{"formula": "ordered Hf0.5Ti0.5O2", "sg": "P-1", "case": "substitutional N impurity at the O site (N_{O}), atomic position 2i: 0.22, 0.08, 0.88", "xc": "r2SCAN with HSE06 band edges", "remark": "further charges may be stable", "(+/3+) thermodynamic transition level above the valence band edge [eV]": 1.63, "(+/3+) thermodynamic transition level below the conduction band edge [eV]": 3.28, "(0/+) thermodynamic transition level above the valence band edge [eV]": 1.68, "(0/+) thermodynamic transition level below the conduction band edge [eV]": 3.23, "(-/0) thermodynamic transition level above the valence band edge [eV]": 2.17, "(-/0) thermodynamic transition level below the conduction band edge [eV]": 2.75}
{"formula": "α-aluminum(III) oxide", "case": "substitutional Ge impurity at the Al site adjacent to a substitutional N impurity at the O site (Ge_{Al}–N_{O})", "xc": "r²SCAN", "remark": "Ge_Al–N_O(+4) may not be converged", "(2+/4+) thermodynamic transition level above the valence band edge [eV]": -0.40}
{"formula": "cubic yttrium sesquioxide", "case": "substitutional F impurity at the O site adjacent to a substitutional Ge impurity at the Y site (F_{O}–Ge_{Y})", "xc": "HSE", "(0/2+) thermodynamic transition level above the valence band edge [eV]": 3.28, "(0/2+) thermodynamic transition level below the conduction band edge [eV]": 2.38, "(-/0) thermodynamic transition level above the valence band edge [eV]": 4.71, "(-/0) thermodynamic transition level below the conduction band edge [eV]": 0.94, "(2-/-) thermodynamic transition level above the valence band edge [eV]": 5.01, "(2-/-) thermodynamic transition level below the conduction band edge [eV]": 0.65}
{"formula": "Cd3BeTe4", "sg": "I-42m", "case": "substitutional I impurity at the Te site (I_{Te})", "xc": "r2SCAN+rVV10 with HSE06 band edges", "(-/+) thermodynamic transition level above the valence band edge [eV]": 1.94, "(-/+) thermodynamic transition level below the conduction band edge [eV]": 0.12}
{"formula": "MgHgCd2Se4", "sg": "I-42m", "case": "Cd vacancy", "xc": "HSE", "remark": "further charges may be stable", "(0/2+) thermodynamic transition level above the valence band edge [eV]": 0.58, "(0/2+) thermodynamic transition level below the conduction band edge [eV]": 1.02, "(2-/0) thermodynamic transition level above the valence band edge [eV]": 0.85, "(2-/0) thermodynamic transition level below the conduction band edge [eV]": 0.75}
{"formula": "ordered Hg0.5Cd0.5Te", "sg": "Pmn21", "case": "substitutional N impurity at the Te site (N_{Te}), 2a (0, 0.42, 0.87)", "xc": "r2SCAN+rVV10 with HSE06 band edges", "(-/0) thermodynamic transition level above the valence band edge [eV]": 0.04, "(-/0) thermodynamic transition level below the conduction band edge [eV]": 0.68}
{"formula": "cuspidine-type Pr4Ga2O9", "case": "H interstitial (H_{i})", "xc": "r2SCAN with HSE06 band edges", "remark": "4f levels left out", "(-/+) thermodynamic transition level above the valence band edge [eV]": 3.61, "(-/+) thermodynamic transition level below the conduction band edge [eV]": 1.54}
{"formula": "trizinc diarsenate", "sg": "P21/c", "case": "Zn vacancy (V_{Zn}), 4e site (0.02, 0.14, 0.61)", "xc": "HSE", "(0/2+) thermodynamic transition level above the valence band edge [eV]": 1.20, "(0/2+) thermodynamic transition level below the conduction band edge [eV]": 3.18, "(2-/0) thermodynamic transition level above the valence band edge [eV]": 1.66, "(2-/0) thermodynamic transition level below the conduction band edge [eV]": 2.72}
{"formula": "2H-WS2", "sg": "P63/mmc", "case": "interstitial Zn", "xc": "DD-RSH-CAM", "remark": "further charges may be stable", "(+/2+) thermodynamic transition level above the valence band edge [eV]": 0.63, "(+/2+) thermodynamic transition level below the conduction band edge [eV]": 0.98, "(0/+) thermodynamic transition level above the valence band edge [eV]": 1.01, "(0/+) thermodynamic transition level below the conduction band edge [eV]": 0.61}
{"formula": "boron disulfide", "sg": "P21/c", "case": "substitutional Br impurity at the S site (Br_{S}), 4e site (0.24, 0.03, 0.27)", "xc": "r2SCAN+rVV10 with HSE06 band edges", "(0/+) thermodynamic transition level above the valence band edge [eV]": 1.08, "(0/+) thermodynamic transition level below the conduction band edge [eV]": 2.19, "(-/0) thermodynamic transition level above the valence band edge [eV]": 1.67, "(-/0) thermodynamic transition level below the conduction band edge [eV]": 1.60}
{"formula": "K3Au3Sb2", "sg": "R-3m", "case": "H interstitial (H_{i})", "xc": "r2SCAN+rVV10 with HSE06 band edges", "(0/+) thermodynamic transition level above the valence band edge [eV]": 1.03, "(0/+) thermodynamic transition level below the conduction band edge [eV]": 0.37, "(-/0) thermodynamic transition level above the valence band edge [eV]": 1.14, "(-/0) thermodynamic transition level below the conduction band edge [eV]": 0.26}
{"formula": "Bi3SbO7", "sg": "P-1", "case": "antisite Sb on the Bi sublattice (Sb_{Bi}), atomic position 2i: 0.26, 0.5, 0.88", "xc": "r2SCAN with HSE06 band edges", "remark": "further charges may be stable", "(0/2+) thermodynamic transition level above the valence band edge [eV]": 1.18, "(0/2+) thermodynamic transition level below the conduction band edge [eV]": 2.35}
{"formula": "ZnSiAsP", "sg": "I212121", "case": "substitutional Al impurity at the Zn site (Al_{Zn})", "xc": "HSE", "(0/+) thermodynamic transition level above the valence band edge [eV]": 1.78, "(0/+) thermodynamic transition level below the conduction band edge [eV]": 0.04}
{"formula": "3C-carborundum", "case": "substitutional Al impurity at the C site (Al_{C})", "xc": "r2SCAN with HSE06 band edges", "remark": "further charges may be stable", "(0/+) thermodynamic transition level above the valence band edge [eV]": 1.49, "(0/+) thermodynamic transition level below the conduction band edge [eV]": 0.74, "(-/0) thermodynamic transition level above the valence band edge [eV]": 1.97, "(-/0) thermodynamic transition level below the conduction band edge [eV]": 0.26, "measured": "SiC (β, F-43m): defect level above the valence band 200 meV (for Al, acceptor)"}
{"formula": "MgZn2Te3", "sg": "Cc", "case": "Zn vacancy (V_{Zn}), 4a (0.0, 0.25, 0.5)", "xc": "r2SCAN+rVV10 with HSE06 band edges", "remark": "further charges may be stable", "(2-/-) thermodynamic transition level above the valence band edge [eV]": 0.98, "(2-/-) thermodynamic transition level below the conduction band edge [eV]": 1.61}
{"formula": "CaAg2O4", "sg": "I41/a", "case": "O vacancy (V_{O})", "xc": "HSE", "(+/2+) thermodynamic transition level above the valence band edge [eV]": 0.46, "(+/2+) thermodynamic transition level below the conduction band edge [eV]": 2.02, "(0/+) thermodynamic transition level above the valence band edge [eV]": 1.24, "(0/+) thermodynamic transition level below the conduction band edge [eV]": 1.24, "(-/0) thermodynamic transition level above the valence band edge [eV]": 2.03, "(-/0) thermodynamic transition level below the conduction band edge [eV]": 0.45}